r2SCAN+rVV10 predicts that RbCdSbS3 (space group P21/m) has an average Bader volume of Rb of 27.6 Å3, an average Bader volume of Cd of 19.5 Å3, an average Bader volume of Sb of 23.1 Å3 and an average Bader volume of S of 31.8 Å3. r2SCAN predicts that FrS2AtO8 (space group C2/m) has an atomic volume of 20 Å³ per atom. r2SCAN+rVV10 gives C3H9BF3P (space group P21/m) an E_hull of 0.0 meV per atom, an E_coh of 4.24 eV per atom and a ρ of 1.57 g cm⁻³. r2SCAN+rVV10 gives Pa2ICl8 (space group C2/m) an average net Bader charge per Pa atom of 2.52 e, an average net Bader charge per I atom of -0.51 e and an average net Bader charge per Cl atom of -0.57 e.